We ran DFT-r2SCAN on an O atom (bonded to 1 In, 1 Ga and 2 Zn; 3.52 Å from the defect) at an O vacancy holding one H (charge -1; as H on metal; the missing O was bonded to 2 In, 1 Ga and 1 Zn; nearest metals Zn at 1.6 Å, In at 2.0 Å, In at 2.7 Å, Ga at 3.3 Å and Zn at 3.4 Å) in low-density a-InGaZnO4 (ρ = 5.53 g/cm³) (remark: not checked against measurements; a learned potential made the glass; metals trap two of the electrons, and in HSE06 such forms are almost never as stable as charge +1; includes a lasting rearrangement of the glass; without the cell's charged background, about 0.2 eV higher per unit of positive charge; with the core hole its sign may differ) and found that its ΔEB(O 1s, initial state) with respect to the pristine-film O average is 0.15 eV and its initial-state O 1s core-level shift (CLS) from the same atom's binding energy in the pristine structure is 0.10 eV. When the aqueous reaction H2O + H16Si10 (SMILES [SiH2]1[SiH]2[SiH2][SiH]3[SiH2][SiH]1[SiH2][SiH]([SiH2]2)[SiH2]3) → H18OSi10 (SMILES O[SiH2][SiH]1[SiH2][SiH]2[SiH2][SiH2][SiH2][SiH]([SiH2]1)[SiH2]2) (1 M undissociated species in pure water, implicit solvent only) is calculated with ωB97M-V/SMD//B3LYP-D4 (remark: checked against only a few measurements), the G(products) − G(reactants) at 25 °C is -30.1 kJ/mol and the electronic energy difference ΔEel (products minus reactants) is -50.3 kJ/mol. We ran CCSD(T)//ωB97X-D3(BJ) on the vapor-phase conversion of RhCl(CO) into Rh(C2H5)ClI(CO) via CH3CH2I oxidative addition (remark: the same calculation in ωB97M-V missed its lab check on transition metals' reaction enthalpies) and found that its enthalpy of reaction at 298 K is -185.4 kJ/mol. We ran detailed balance with unit sticking on rev-vdW-DF2 on N2 adsorbed on Ru(0001) (remark: this method missed its lab check on binding energies) and found that its log10 of the rate constant for desorption in s⁻¹ at 200 °C is 8.0, its log10 of the rate constant for desorption in s⁻¹ at 300 °C is 9.3 and its log10 of the rate constant for desorption in s⁻¹ at 400 °C is 10.1. We ran DFT-r2SCAN on Zn at the fcc Cu Σ17(410)[001] symmetric tilt grain boundary (on a Cu site at a distance of 2.2 Å from the grain boundary plane, 1 solute atom per 0.79 nm² of boundary) (remark: this method missed its lab check) and found that its E_seg vs. substitutional solute in bulk Cu (E_seg < 0: segregation favored) is -0.04 eV. When nitrogen substituting for oxygen (N(O)) in tetragonal HfSiO4 (I4_1/amd) (charge +3, spin 1, about C1 symmetry, nucleus: O with 1 Si at 1.63 Å and 2 Hf at 2.10 to 2.34 Å, 2.69 Å from the atom with the most spin) is calculated with r²SCAN on HSE06 geometries (remark: this charge is never the stable one; a lower, rearranged state exists), the nuclear quadrupole coupling constant of ¹⁷O is -2.81 MHz and the site spin magnetisation (Voronoi-cell integration) is 0.028 electrons. We ran ωB97M-V/SMD//B3LYP-D4 on the fifth intermediate in the aqueous cleavage of the Si-N bond of Si(NH2)3-NHSiH3 (a cluster model of silicon nitride) by water (helped by H2SO4) (3 further explicit waters, etchant at 1 mol/L, its parts already together, associative path; at this point: adduct) and found that its Si–N(leaving group) Wiberg bond index is 0.68, its IAO charge on the central Si atom is 1.73 e and its leaving N atom charge (IAO) is -1.19 e. We ran r²SCAN+rVV10 on the reaction MoO2Cl2 → MoO2Cl* + Cl* at a full inhibitor layer of butylamine (bound by BuNH2 → C4H10N* + ½ H2; 5.6 per nm²) on bare TiN(100) surface (A = 1.78 nm² per cell) (remark: not checked against measurements; from a constrained structure, not a true saddle; the inhibitors move aside, over an unknown barrier; the top may be a constrained point on the way into the layer) and found that its ΔE‡ relative to the separated reactants is -0.45 eV and its transition-state energy difference between the inhibited and uninhibited surfaces (inhibited − uninhibited, each at its best site) is 3.51 eV. When substitutional Al on the Ru site in amorphous Ru46W28N26 (site average) is calculated with PBEsol on r²SCAN geometries (remark: not checked against measurements; a learned potential made the glass; only 2 sites gave a value), the substitutional defect formation energy (bulk Al and bulk Ru reservoirs) is -1.15 eV. When the reaction Si-O + H2O → Si-OH + H-O of one molecule with one Si-O bond in ZrSiO4 (amorphous) (attack at Si with 4 O nearest neighbors, breaking a typical 1.64 Å bond to O, which has 1 Si and 2 Zr neighbors and bond angles of 113° and 132° with that bond) is calculated with r²SCAN+rVV10 (remark: a learned potential made the glass; other bonds change too; the highest of 3 saddles; the H passes by way of another atom; a higher saddle may lie on the way), the ΔE_ZPE at the TS (vs. free gas + empty glass) is 0.03 eV. We ran TASK on L10 GaTi (remark: not checked against measurements) and found that its ρ₀λ product along a (constant mean free path approximation) is 9.01 ×10⁻¹⁶ Ω m², its product of bulk resistivity and electron mean free path for current along c, with constant mean free path is 12.2 ×10⁻¹⁶ Ω m² and its direction-averaged ρ₀λ product (constant mean free path approximation) is 9.87 ×10⁻¹⁶ Ω m². We ran DFT-r2SCAN on a free-standing 1.03 nm diameter [110] nanowire of Ag (Fm-3m) (14 atoms per repeat, 300 K, current along the wire, by projection on atomic spheres) and found that its fraction of the ballistic conductance carried by undercoordinated atoms is 69.0 %. When the band of the O-H stretch of weakly hydrogen-bonded OH bonded to Si (the lower in wavenumber of 2 such; one mode per cell) at the reacting site after the step O-H* + HfBr4 → O-HfBr3* + HBr on Q³ α-cristobalite SiO2(101) surface (4.9 SiOH nm⁻²) (in-plane cell area of 1.6 nm²) is calculated with r²SCAN+rVV10 (remark: the product may have lower forms), the mean internuclear distance r of the bonds taking part in the stretch is 0.969 Å, the interatomic force constant along the bond axis, from the Cartesian Hessian is 45.1 eV/Å² and the length of the H···Br hydrogen bond is 2.40 Å. We ran DFT-HSE06 on an O vacancy with added H near the HfO2/Si(001) interface (0.3 Å into the amorphous HfO2 from interface 1, the upper (001) face of Si against HfO2) (remark: one site in one model; the defect moves or rebonds away from this site; a nearby site is lower; the passivant doesn't stay bonded at the defect; includes a wider rearrangement of the stack; not checked against measurements) and found that its passivation reaction energy referenced to molecular H2 (EF at Si mid-gap, negative = exothermic) is -0.84 eV. When solid Rh(C5H7O3)3 (C5H7O3 has SMILES COC(=O)C=C(C)[O-]) (hypothetical P-1 molecular crystal with 2 formula units in the primitive cell, packing taken from the Al analog) is calculated with rev-vdW-DF2, the mean Rh–O bond distance is 2.009 Å, the nearest O–H distance between neighboring molecules is 2.32 Å, the min. intermol. H-H dist. is 2.09 Å and the nearest C–H distance between neighboring molecules is 2.85 Å. We ran PBEsol ΔSCF on r²SCAN+rVV10 geometries on an N atom (bonded to 2 C and Ti) of intact adsorbed Ti(NMe2)4 on bare Mo(110) (coverage 0.89 per nm²) (remark: not checked against measurements; the hole is probably overscreened in this small cell; a charge-transfer final state, so the main line may lie higher) and found that its N 1s core-level shift (CLS) from N bonded to 2 C and one Ti in an isolated TDMAT molecule, referred to the vacuum level by adding the adsorbate-free slab's work function is -0.09 eV. We ran HSE06 + Boltzmann transport with a constant mean free path on tetragonal lutetium magnesium germanide Lu2MgGe2 (P4/mbm) (r2SCAN-optimized geometry) (remark: the same calculation in r2SCAN missed its lab check) and found that its nH(295 K) from the magnitude of the mean Hall coefficient is 1.77 ×10²² cm⁻³ and its μH/λ at 295 K (mean free path λ in nm) is 1.07 cm²/(V s). When HF on clean InP(110) (intact molecule, surface coverage 0.68 nm^-2) is calculated with HSE06-D3//r²SCAN+rVV10 (remark: the same calculation in r2SCAN+rVV10 missed its lab check), the E_slab+ads − E_slab − E_ads,free is -0.59 eV. When an O atom (bonded to 2 In and 2 Zn; 3.98 Å from the defect) at an O vacancy holding one H (charge +1; as H on metal; the missing O was bonded to 3 In; nearest metals In at 2.0 Å, In at 2.3 Å, In at 2.5 Å, Zn at 3.6 Å and In at 3.7 Å) in amorphous In-Ga-Zn-O (In:Ga:Zn = 3:1:2) is calculated with HSE06 on r²SCAN geometries (remark: such values missed their lab check; a learned potential made the glass), the ¹⁷O QCC (C_Q) is -2.89 MHz. When the reaction cyclo[C(CH2CH3)CH2CH2CH2CH]* → cyclo[C(CH2CH3)CH2CH2CHCH]* + H* on Si-terminated IrSi(011) (axes b < a < c) is calculated with harmonic transition-state theory on r²SCAN+rVV10//rev-vdW-DF2 (remark: the same calculation in rev-vdW-DF2 missed its lab check on barriers), the log10 of the forward rate coefficient in s⁻¹ at 200 °C is 6.7, the log10 of the forward rate coefficient in s⁻¹ at 300 °C is 7.9, the log10 of the forward rate coefficient in s⁻¹ at 400 °C is 8.7, the log10 of the backward rate constant in site⁻¹ s⁻¹ at 300 °C and unit coverages is 2.6 and the log10 γ at 300 °C, γ = reaction probability per gas-surface collision is 0.0. We ran RPBE on CF on the bare tungsten (110) surface (intact molecule, surface coverage 0.88 nm^-2) and found that its shortest C-W bond length between adsorbate and surface is 2.10 Å. We ran PBEsol + Boltzmann transport on anti-post-perovskite V3PN (remark: the same calculation in r2SCAN missed its lab check; the phonons aren't converged; the mean free path is too short for Boltzmann transport to be reliable) and found that its electrical resistivity due to phonon scattering at 295 K, current along a is 77.7 μΩ cm, its ρph along the b axis at 295 K is 114 μΩ cm, its ρc(295 K), phonon-limited is 56.1 μΩ cm and its average electrical resistivity over crystal directions at 295 K, phonon scattering only is 76.0 μΩ cm. When one Kr atom in sp²-bonded amorphous phase of BN (static geometry at the minimum-energy site of one simulation cell, centre 3.07 Å from the closest atom of the guest-free glass, closest contact Kr···B = 3.14 Å) is calculated with r²SCAN+rVV10 (remark: the glass is a bond-switching model), the q_Bader(Kr) is 0.00 e, the max. glass-atom displacement is 0.08 Å and the glass strain energy is 0.03 eV. We ran r²SCAN+rVV10 on a free-standing (011) slab of nonpolar orthorhombic (Pbcn) HfO2 with 12 cation layers (Miller indices referred to a 4.9 × 5.7 × 5.2 Å cell, clean surface) (remark: not checked against measurements) and found that its vertical distance from cation layer 1 to cation layer 2, counted from the surface and averaged over the upper and lower faces is 1.551 Å, its vertical distance from cation layer 2 to cation layer 3, counted from the surface and averaged over the upper and lower faces is 1.952 Å, its vertical distance from cation layer 3 to cation layer 4, counted from the surface and averaged over the upper and lower faces is 1.998 Å, its vertical distance from cation layer 4 to cation layer 5, counted from the surface and averaged over the upper and lower faces is 1.882 Å, its vertical distance from cation layer 5 to cation layer 6, counted from the surface and averaged over the upper and lower faces is 1.908 Å and its vertical distance from cation layer 6 to cation layer 7, counted from the surface and averaged over the upper and lower faces is 1.949 Å.